DFT results

harmonic transition-state theory on r2SCAN+rVV10//rev-vdW-DF2 run on the reaction H2* + F* → HF* + H* on Ru(0001) (remark: the same calculation in rev-vdW-DF2 missed its lab check on barriers) finished: log10 k_fwd (s⁻¹ per site, unit coverages) at 200 °C = 7.0, log10 k_fwd (s⁻¹ per site, unit coverages) at 300 °C = 7.9, log10 k_fwd (s⁻¹ per site, unit coverages) at 400 °C = 8.5, base-10 logarithm of the per-site reverse rate constant in s⁻¹ at 300 °C and unit coverages = 9.4
harmonic transition-state theory on optB88-vdW//rev-vdW-DF2 run on O* + H2* → H* + OH* on Mo(111) (remark: the same calculation in rev-vdW-DF2 missed its lab check on barriers) finished: log10 k_fwd (s⁻¹ per site, unit coverages) at 200 °C = 8.1, log10 k_fwd (s⁻¹ per site, unit coverages) at 300 °C = 8.8, log10 k_fwd (s⁻¹ per site, unit coverages) at 400 °C = 9.4, base-10 logarithm of the per-site reverse rate constant in s⁻¹ at 300 °C and unit coverages = 6.9
harmonic transition-state theory on rev-vdW-DF2 run on CH3CH(CH2)CH3 transfer from adsorbed Al(CH3CH(CH2)CH3)F to the Al/Rh-terminated RhAl(110) surface leaving adsorbed AlF (remark: this method missed its lab check on barriers) finished: log₁₀ of the forward rate constant kf (s⁻¹) at 200 °C = 7.5, log₁₀ of the forward rate constant kf (s⁻¹) at 300 °C = 8.4, log₁₀ of the forward rate constant kf (s⁻¹) at 400 °C = 9.0, base-10 logarithm of the per-site reverse rate constant in s⁻¹ at 300 °C and unit coverages = 8.9
harmonic transition-state theory on optB88-vdW//rev-vdW-DF2 run on elementary step Al(C2H5)2* + CuCl* → Al(C2H5)2Cl* + Cu* on Al-terminated θ-CuAl2(001) (remark: the same calculation in rev-vdW-DF2 missed its lab check on barriers) finished: log10 k_fwd (s⁻¹ per site, unit coverages) at 200 °C = 8.2, log10 k_fwd (s⁻¹ per site, unit coverages) at 300 °C = 9.0, log10 k_fwd (s⁻¹ per site, unit coverages) at 400 °C = 9.5
harmonic transition-state theory on r2SCAN+rVV10//rev-vdW-DF2 run on O* + NH* → N* + OH* on Rh(211) (remark: the same calculation in rev-vdW-DF2 missed its lab check on barriers; the slab's lower magnetic state isn't used) finished: log10 k_fwd (s⁻¹ per site, unit coverages) at 200 °C = 8.9, log10 k_fwd (s⁻¹ per site, unit coverages) at 300 °C = 9.6, log10 k_fwd (s⁻¹ per site, unit coverages) at 400 °C = 10.0, base-10 logarithm of the per-site reverse rate constant in s⁻¹ at 300 °C and unit coverages = 6.2
harmonic transition-state theory on rev-vdW-DF2 run on ligand-loss step Al(N(CH3)2)3F(ad) → Al(N(CH3)2)2F(ad) + N(CH3)2(ad) on the Al/Ir-terminated IrAl(110) slab (remark: this method missed its lab check on barriers) finished: log₁₀ of the forward rate constant kf (s⁻¹) at 200 °C = 9.1, log₁₀ of the forward rate constant kf (s⁻¹) at 300 °C = 9.8, log₁₀ of the forward rate constant kf (s⁻¹) at 400 °C = 10.2, base-10 logarithm of the per-site reverse rate constant in s⁻¹ at 300 °C and unit coverages = 4.0
harmonic transition-state theory on optB88-vdW//rev-vdW-DF2 run on the reaction cyclo[CH2CH2CH2CH2CH2]* → cyclo[CH2CH2CH2CH2CH]* + H* on Si-terminated C54-TiSi2(111) (remark: the same calculation in rev-vdW-DF2 missed its lab check on barriers) finished: log₁₀ of the forward rate constant kf (s⁻¹) at 200 °C = -3.3, log₁₀ of the forward rate constant kf (s⁻¹) at 300 °C = -0.7, log₁₀ of the forward rate constant kf (s⁻¹) at 400 °C = 1.1, base-10 logarithm of the per-site reverse rate constant in s⁻¹ at 300 °C and unit coverages = 1.2, log10 of the reactive sticking coefficient at 300 °C = -12.3
harmonic transition-state theory on rev-vdW-DF2 run on reaction Si(CH3)(OC(CF3)(CHC(CF3)(O)))* → hfac* + SiCH3* on Cu(111), hfac: hexafluoroacetylacetonate (remark: this method missed its lab check on barriers) finished: log₁₀ of the forward rate constant kf (s⁻¹) at 200 °C = 7.4, log₁₀ of the forward rate constant kf (s⁻¹) at 300 °C = 8.5, log₁₀ of the forward rate constant kf (s⁻¹) at 400 °C = 9.3, base-10 logarithm of the per-site reverse rate constant in s⁻¹ at 300 °C and unit coverages = 11.7
harmonic transition-state theory on RPBE//rev-vdW-DF2 run on the reaction chd* → cyclo[CH2CHCHCHCHCH]* + H* on Al-terminated γ-TiAl(110), chd: 1,3-cyclohexadiene (remark: the reactant is unbound in this method, so this means little) finished: log₁₀ of the forward rate constant kf (s⁻¹) at 200 °C = 3.3, log₁₀ of the forward rate constant kf (s⁻¹) at 300 °C = 4.8, log₁₀ of the forward rate constant kf (s⁻¹) at 400 °C = 5.9
harmonic transition-state theory on rev-vdW-DF2 run on surface decomposition of Ru(OH)* to RuO* + H* on the Al termination of RuAl(100) (remark: this method missed its lab check on barriers) finished: log₁₀ of the forward rate constant kf (s⁻¹) at 200 °C = 1.8, log₁₀ of the forward rate constant kf (s⁻¹) at 300 °C = 3.5, log₁₀ of the forward rate constant kf (s⁻¹) at 400 °C = 4.7, base-10 logarithm of the per-site reverse rate constant in s⁻¹ at 300 °C and unit coverages = 4.6
harmonic transition-state theory on optB88-vdW//rev-vdW-DF2 run on reaction H2* + O* → OH* + H* on Mo/Si-terminated tetragonal MoSi2(110) (remark: the same calculation in rev-vdW-DF2 missed its lab check on barriers) finished: log10 k_fwd (s⁻¹ per site, unit coverages) at 200 °C = 1.5, log10 k_fwd (s⁻¹ per site, unit coverages) at 300 °C = 3.3, log10 k_fwd (s⁻¹ per site, unit coverages) at 400 °C = 4.7, base-10 logarithm of the per-site reverse rate constant in s⁻¹ at 300 °C and unit coverages = 8.6
harmonic transition-state theory on rev-vdW-DF2 run on surface decomposition of SiBrCl* to SiCl* + Br* on the Si termination of TaSi2(10-12) (remark: this method missed its lab check on barriers) finished: log₁₀ of the forward rate constant kf (s⁻¹) at 200 °C = 11.4, log₁₀ of the forward rate constant kf (s⁻¹) at 300 °C = 11.6, log₁₀ of the forward rate constant kf (s⁻¹) at 400 °C = 11.8, base-10 logarithm of the per-site reverse rate constant in s⁻¹ at 300 °C and unit coverages = 4.5
harmonic transition-state theory on optB88-vdW//rev-vdW-DF2 run on CCHCHCHC(a) → CHCHCHC(a) + C(a) on RuSi(110) (CsCl prototype, Ru/Si termination) (remark: the same calculation in rev-vdW-DF2 missed its lab check on barriers) finished: log₁₀ of the forward rate constant kf (s⁻¹) at 200 °C = -4.3, log₁₀ of the forward rate constant kf (s⁻¹) at 300 °C = -1.3, log₁₀ of the forward rate constant kf (s⁻¹) at 400 °C = 0.8, base-10 logarithm of the per-site reverse rate constant in s⁻¹ at 300 °C and unit coverages = 5.4
harmonic transition-state theory on optB88-vdW//rev-vdW-DF2 run on the reaction Mo((CH3)3CN)2(N(CH3)2)* → Mo((CH3)3CN)2* + N(CH3)2* on Mo/N-terminated β-Mo2N(001) (remark: the same calculation in rev-vdW-DF2 missed its lab check on barriers; the program warned about an electronic state) finished: log₁₀ of the forward rate constant kf (s⁻¹) at 200 °C = 7.1, log₁₀ of the forward rate constant kf (s⁻¹) at 300 °C = 8.3, log₁₀ of the forward rate constant kf (s⁻¹) at 400 °C = 9.1, base-10 logarithm of the per-site reverse rate constant in s⁻¹ at 300 °C and unit coverages = 6.5
harmonic transition-state theory on rev-vdW-DF2 run on surface step TiHF3* + H* ⟶ TiF3* + H2* on Al3Ti(110) terminated by Al (remark: this method missed its lab check on barriers; the saddle is only one stage's, and another may be higher; DFT didn't follow the whole path) finished: log10 k_fwd (s⁻¹ per site, unit coverages) at 200 °C = 4.5, log10 k_fwd (s⁻¹ per site, unit coverages) at 300 °C = 6.1, log10 k_fwd (s⁻¹ per site, unit coverages) at 400 °C = 7.2, base-10 logarithm of the per-site reverse rate constant in s⁻¹ at 300 °C and unit coverages = 8.6
harmonic transition-state theory on r2SCAN+rVV10//rev-vdW-DF2 run on the reaction Co(CH3C(O)CHC(CH2)O)* → Co* + CH3C(O)CHC(CH2)O* on Co(0001) (remark: the same calculation in rev-vdW-DF2 missed its lab check on barriers) finished: log₁₀ of the forward rate constant kf (s⁻¹) at 200 °C = 8.3, log₁₀ of the forward rate constant kf (s⁻¹) at 300 °C = 9.0, log₁₀ of the forward rate constant kf (s⁻¹) at 400 °C = 9.5, base-10 logarithm of the per-site reverse rate constant in s⁻¹ at 300 °C and unit coverages = 12.6
harmonic transition-state theory on RPBE//rev-vdW-DF2 run on surface decomposition of Nb(CH3)3Cl2* to Nb(CH3)3Cl* + Cl* on the Si termination of NbSi2(10-12) (remark: the barrier may be too low, as DFT didn't follow the whole path; the reactant is unbound in this method, so this means little) finished: log₁₀ of the forward rate constant kf (s⁻¹) at 200 °C = 11.7, log₁₀ of the forward rate constant kf (s⁻¹) at 300 °C = 12.0, log₁₀ of the forward rate constant kf (s⁻¹) at 400 °C = 12.3
harmonic transition-state theory on rev-vdW-DF2 run on SiH(CH3)3* fragmentation step giving SiH(CH3)2* + CH3* on an Ir(111) slab (remark: this method missed its lab check on barriers; it probably has a faster way to split) finished: log₁₀ of the forward rate constant kf (s⁻¹) at 200 °C = 1.0, log₁₀ of the forward rate constant kf (s⁻¹) at 300 °C = 2.8, log₁₀ of the forward rate constant kf (s⁻¹) at 400 °C = 4.0, base-10 logarithm of the per-site reverse rate constant in s⁻¹ at 300 °C and unit coverages = -4.0, log10 of the reactive sticking coefficient at 300 °C = -8.5
harmonic transition-state theory on r2SCAN+rVV10//rev-vdW-DF2 run on the reaction Ni(CH3N(CH3)CH2C(CH3)O)* → Ni* + CH3N(CH3)CH2C(CH3)O* on Ni/Si-terminated NiSi(111) (remark: the same calculation in rev-vdW-DF2 missed its lab check on barriers; the barrier may be too low, as DFT didn't follow the whole path) finished: log₁₀ of the forward rate constant kf (s⁻¹) at 200 °C = 5.2, log₁₀ of the forward rate constant kf (s⁻¹) at 300 °C = 6.6, log₁₀ of the forward rate constant kf (s⁻¹) at 400 °C = 7.5, base-10 logarithm of the per-site reverse rate constant in s⁻¹ at 300 °C and unit coverages = 3.1
harmonic transition-state theory on optB88-vdW//rev-vdW-DF2 run on surface decomposition of CNH* to CN* + H* on the Si termination of CoSi2(111) (remark: the same calculation in rev-vdW-DF2 missed its lab check on barriers) finished: log₁₀ of the forward rate constant kf (s⁻¹) at 200 °C = -0.2, log₁₀ of the forward rate constant kf (s⁻¹) at 300 °C = 1.9, log₁₀ of the forward rate constant kf (s⁻¹) at 400 °C = 3.4, base-10 logarithm of the per-site reverse rate constant in s⁻¹ at 300 °C and unit coverages = 2.6
harmonic transition-state theory on RPBE//rev-vdW-DF2 run on SiFI_ads → SiI_ads + F_ads on silicon-terminated tetragonal WSi2(112) finished: log₁₀ of the forward rate constant kf (s⁻¹) at 200 °C = 4.8, log₁₀ of the forward rate constant kf (s⁻¹) at 300 °C = 6.2, log₁₀ of the forward rate constant kf (s⁻¹) at 400 °C = 7.2, base-10 logarithm of the per-site reverse rate constant in s⁻¹ at 300 °C and unit coverages = 2.7
harmonic transition-state theory on r2SCAN+rVV10//rev-vdW-DF2 run on surface step TaCl5* + H* ⟶ TaCl4* + HCl* on Al3Ta(110) terminated by Al (remark: the same calculation in rev-vdW-DF2 missed its lab check on barriers; only an estimate, as no saddle converged) finished: log10 k_fwd (s⁻¹ per site, unit coverages) at 200 °C = 0.7, log10 k_fwd (s⁻¹ per site, unit coverages) at 300 °C = 2.7, log10 k_fwd (s⁻¹ per site, unit coverages) at 400 °C = 4.0
harmonic transition-state theory on optB88-vdW//rev-vdW-DF2 run on the reaction CHNC* → CH* + CN* on Ni(111) (remark: the same calculation in rev-vdW-DF2 missed its lab check on barriers) finished: log₁₀ of the forward rate constant kf (s⁻¹) at 200 °C = 9.5, log₁₀ of the forward rate constant kf (s⁻¹) at 300 °C = 10.2, log₁₀ of the forward rate constant kf (s⁻¹) at 400 °C = 10.7, base-10 logarithm of the per-site reverse rate constant in s⁻¹ at 300 °C and unit coverages = 3.5
harmonic transition-state theory on RPBE//rev-vdW-DF2 run on the reaction SiCH3* → CH3* + Si* on Si-terminated MnP-type RhSi(011) (axes b < a < c) finished: log₁₀ of the forward rate constant kf (s⁻¹) at 200 °C = 0.7, log₁₀ of the forward rate constant kf (s⁻¹) at 300 °C = 2.7, log₁₀ of the forward rate constant kf (s⁻¹) at 400 °C = 4.1, base-10 logarithm of the per-site reverse rate constant in s⁻¹ at 300 °C and unit coverages = 1.4
harmonic transition-state theory on rev-vdW-DF2 run on Ta(NH3)I2(ads) → TaI2(ads) + NH3(ads) on ε-TaN(10-11) (N termination) (remark: this method missed its lab check on barriers) finished: log₁₀ of the forward rate constant kf (s⁻¹) at 200 °C = 1.7, log₁₀ of the forward rate constant kf (s⁻¹) at 300 °C = 3.9, log₁₀ of the forward rate constant kf (s⁻¹) at 400 °C = 5.4, base-10 logarithm of the per-site reverse rate constant in s⁻¹ at 300 °C and unit coverages = 2.0
harmonic transition-state theory on optB88-vdW//rev-vdW-DF2 run on loss of one H atom from adsorbed CHNH2 to the Hf/N-terminated HfN(100) surface, leaving CHNH* and H* (remark: the same calculation in rev-vdW-DF2 missed its lab check on barriers) finished: log₁₀ of the forward rate constant kf (s⁻¹) at 200 °C = 9.4, log₁₀ of the forward rate constant kf (s⁻¹) at 300 °C = 10.0, log₁₀ of the forward rate constant kf (s⁻¹) at 400 °C = 10.5